Calculated properties

At the PBEsol level, tetragonal Al$_{2}$PtRu$_{3}$Ti$_{2}$ in P4/mmm shows a ρ(300 K) of 21 micro-ohm cm. At the HSE06 level, Pb5SnTe6 in C2/m (+0.75% biaxial strain in the (100) plane) shows a longest Te–neighbour distance in the first coordination sphere of 3.291 angstrom. According to r²SCAN, orthorhombic ordered Hf$_{0.2}$Zr$_{0.8}$ in Immm ((010) biaxial strain, ε = -2%) has a lattice parameter a of 3.071 angstrom, a lattice parameter b of 5.143 angstrom, a c lattice constant of 14.12 angstrom, a crystal density of 8.092 g cm⁻³, an average nearest-neighbour interatomic distance of 2.929 angstrom and a d$_{min}$(Zr–first shell) of 2.841 angstrom. According to PBEsol, hexagonal InCuBa in P-6m2 (remark: without LO-TO splitting) has a highest-frequency Γ mode without LO–TO splitting of 145 cm^-1. According to HSE06, trigonal AlIn$_{5}$N$_{6}$ in P3m1 has a calculated energy band gap of 1.1 eV. At the r²SCAN level, orthorhombic AlIn$_{6}$AsSb$_{6}$ in Imm2 shows a V/N of 33 Å^3/atom. At the r²SCAN level, CsMg4PAs2 in P4/mmm, no. 123 (under an applied pressure of 3 GPa) shows a lattice parameter a of 4.348 angstrom, a c lattice constant of 10.26 angstrom, a crystal density of 3.518 g cm⁻³, an average nearest-neighbour interatomic distance of 2.730 angstrom, a d$_{min}$(Cs–first shell) of 3.767 angstrom and a longest Cs–neighbour distance in the first coordination sphere of 4.348 angstrom. At the HSE06 level, tetragonal Cu$_{3}$ZrSc$_{2}$ in P4/mmm (remark: doubtful: it includes the strain energy of another functional's geometry) shows an enthalpy of formation of -0.2 eV per atom. At the AM05 level, tetragonal AlRh$_{2}$Ta in P4/mmm shows a N(E) within ~0.2 eV of E$_{F}$ of 0.504 states/eV per atom and a mean Fermi velocity ⟨v$_{F}$⟩ of 5.899 10⁵ m/s. According to r²SCAN, orthorhombic MnTi$_{3}$ in Immm (under 1.5 GPa pressure) (remark: without LO-TO splitting) has a highest-frequency Γ mode without LO–TO splitting of 286 cm^-1. At the LDA level, tetragonal Al$_{4}$PN$_{2}$Sb in P-4m2 shows a lowest optical-branch frequency at the BZ center (negative for an imaginary mode) of 81.05 cm^-1. At the LAK level, monoclinic Ca$_{5}$B$_{3}$O$_{9}$F in Cm (under 4 GPa pressure) shows a calculated lowest direct bandgap of 5.063 eV. According to r²SCAN, TlInBi2O8 in C2/m has a calculated energy band gap of 0.4 eV. At the AM05+U level, monoclinic Ti$_{4}$S$_{3}$O$_{3}$ in C2 shows a spin polarization near the Fermi level of 39.77 % and a largest local magnetic moment (spin contribution) of 0.784 Bohr magnetons. At the PBEsol level, monoclinic ordered CuIn$_{0.5}$Ga$_{0.5}$O$_{2}$ in P2/m (remark: doubtful) shows a hole effective mass m$_{h}$* harmonically averaged over directions of 1.123 m₀. At the LDA level, Zr2ReRh in P4/mmm (remark: doubtful) shows a mean Fermi velocity ⟨v$_{F}$⟩ of 4.542 10⁵ m/s. At the HSE06 level, trigonal Si$_{3}$Ge$_{2}$Sn in P3m1 (-0.8% uniaxial strain parallel to [0001]) shows an average strain perpendicular to the loading direction of 0.131 %. According to PET-OMAD-S (machine-learned potential), ZnHfN2 in I41/amd (remark: without LO-TO splitting) has a highest-frequency Γ mode without LO–TO splitting of 557 cm^-1. According to LDA, cubic NbTiBa$_{2}$O$_{6}$ in Fm-3m (under 2 GPa pressure) has a calculated energy band gap of 0.0 eV. According to r2SCAN+SOC, CdSnSiO5 in C2/c (-0.8% uniaxial strain along [001]) has a strain energy per atom of 0.456 meV/atom and an applied uniaxial stress (σ > 0 for tension) of -1.500 GPa. At the LDA level, K2ScInI4Br2 in P-1 shows an enthalpy of formation of -1.6 eV per atom. According to r2SCAN+rVV10, orthorhombic RuNO$_{2}$F$_{6}$ in Cmmm (under 3 GPa pressure) has a V/N of 11 Å^3/atom. According to HSE06, tetragonal Ga$_{2}$InN$_{3}$ in I-4m2 (-1.5% uniaxial strain parallel to [001]) has a calculated lowest direct bandgap of 1.856 eV. At the PBEsol level, trigonal CuAuLaCa in P3m1 (remark: without LO-TO splitting) shows a highest-frequency Γ mode without LO–TO splitting of 224 cm^-1.